Computed values

Crystal & Symmetry & Case & Method & Remark & Result \\
\hline
Nb$_2$Sn(001) & I4/mmm & 13.6 Å thick film & r2SCAN & - & surface energy 3.26 J/m^2 \\
Al$_4$CN$_2$O & I-42m & neutral N vacancy ($\mathrm{V_{N}}$), calculated in a cell of 40 atoms & AM05 & doubtful & net spin magnetic moment per cell 0.000 μB; largest on-site spin moment 0.000 μB \\
PtNi2Si3 & R3m & neutral Pt vacancy, 24-atom cell, from the pure elements & N12 & doubtful: it includes the strain energy of another functional's geometry & defect formation enthalpy ΔH$_f$ 2.22 eV \\
MnFe$_3$PtNi$_3$(100) & Imm2 & 8.9 Å thick film & r2SCAN & - & DOS within ~0.2 eV of E$_F$ 0.662 states/eV per atom; spin polarisation near the Fermi level -50.43 %; largest on-site spin moment 4.226 μB \\
ZnGa$_8$Al$_2$ & Cmmm & Sn on the Al site ($\mathrm{Sn_{Al}}$), site fraction 1/6 & BEEF-vdW & doubtful: it includes the strain energy of another functional's geometry & substitutional energy 0.24 eV \\
AcZn2PN4 & I-42m & neutral Ac vacancy, 32-atom cell & r2SCAN & - & theoretical largest E$_g$ near the Fermi energy 2.123 eV; theoretical energy separation between the highest filled and lowest empty states 0.000 eV \\
RuPtNiAl$_3$ & P4mm & - & SOGGA & - & DOS within ~0.4 eV of E$_F$ 0.326 states/eV per atom \\
WAl$_4$ & Cm & Sn on the Al site ($\mathrm{Sn_{Al}}$) (site 2 of 7), site fraction 1/24 & r2SCAN & - & substitutional energy 0.82 eV \\